When B on Al's site next to Sc on Al's site in wurtzite AlN (P63mc) (charge +1, spin 1/2, about Cs symmetry, nucleus: Al with 4 N at 1.87 to 1.93 Å, 1.93 Å from the atom with the most spin) is calculated with DD-PBE0 on HSE06 geometries (remark: the isotropic part lacks core polarization), the isotropic hyperfine parameter a for ²⁷Al is -23.4 MHz and the axial part b of the aluminum-27 hyperfine interaction (A∥ = A_iso + 2b) is 1.13 MHz.